Simulation summary

hexagonal lanthana, Y_La-V_O complex, S = 1/2 center of charge +1 and roughly Cs symmetry, on the O site coordinated by 6 La at 2.73 Å on average by HSE06 hybrid DFT -> N↑ − N↓ summed over all La atoms 0.62 electrons, N↑ − N↓ summed over all O atoms 0.28 electrons, N↑ − N↓ summed over all Y atoms 0.11 electrons